HSE06-D3(BJ)//r²SCAN+rVV10 predicts that the reaction Ta-N-H* + TiCl4 → Ta-N-TiCl3* + HCl (next cycle's ligand exchange; following N-H* + TaCl5 → N-TaCl4* + HCl and then N-TaCl4* + NH3 → N-TaCl3(NH2)* + HCl and then N-TaCl3(NH2)* + NH3 → N-TaCl2(NH2)2* + HCl and then N-TaCl2(NH2)2* + NH3 → N-TaCl(NH2)3* + HCl and then N-TaCl(NH2)3* + NH3 → N-Ta(NH2)4* + HCl; the grafted Ta is bonded to one NH of the surface) on β-phase Si₃N₄(0001) at coverages of 6.0 NH₂ nm⁻² and 6.0 NH nm⁻² (A_cell = 1.50 nm²) (remark: the saddle covers only a later part of the step) has a computed band gap Eg of the thin slab with surface states at the transition-state geometry of 2.17 eV.
HSE06-D3(BJ)//r²SCAN+rVV10 predicts that the etch step (*N)(*O)2Si(NH2) + HF(g) → (*N)(*O)SiF(NH2) + *OH (HF breaking the Si-O back bond) on amorphous Si₂N₂O with surface concentrations [NH₂] = 1.7 nm⁻², [OH] = 3.4 nm⁻² and [NH] = 3.4 nm⁻² (Si site, starting coordination 2 O (1.63, 1.64 Å) + 2 N (1.71, 1.72 Å), rupture of the 1.63 Å bond, lateral cell area 1.18 nm²) (remark: one patch of a glass that a learned potential made; one site of one small amorphous model; the surface is metastable, as it has a lower form) has a computed thin-slab bandgap (before the etch step, surface states included) of 5.19 eV, an energy of the highest occupied state of the initial slab, referenced to vacuum of -6.25 eV and a vacuum-aligned LUMO level of the starting slab of -1.06 eV.
HSE06-D3(BJ)//r²SCAN+rVV10 predicts that the etch step (*Si)2(*SiH)Si• + F2(g) → (*Si)2(*SiH)SiF + F(g) (the dangling bond taking F from F2) on Si(100)-2×1 with the dangling bond of every dimer atom saturated by one H (A_cell = 1.18 nm²) (remark: its k-points omit Γ, so the gap may be too wide) has a computed thin-slab bandgap (before the etch step, surface states included) of 1.48 eV, an energy of the highest occupied state of the initial slab, referenced to vacuum of -5.30 eV and a vacuum-aligned LUMO level of the starting slab of -3.83 eV.